1. aqueous reaction Sn(OH)3-OSi(OH)3 + F⁻ (Sn–O cleavage, Sn silicate cluster model), explicit solvation by 3 further H2O, 1 mol dm⁻³ etchant, mechanism in which the metal first coordinates the new ligand: r²SCAN-D4/SMD//B3LYP-D4 (remark: this method missed its lab check; the change with temperature is unreliable; the metal has fewer neighbors than in many solids, so may react far more easily than its film; the metal may hold too few waters; ωB97M-V's barriers on metals are below measured ones; forms with a further bridge, which can be much lower, were left out) log10 of the Eyring rate per bond in s⁻¹ (80 °C, 1 mol/L of etchant) 6.3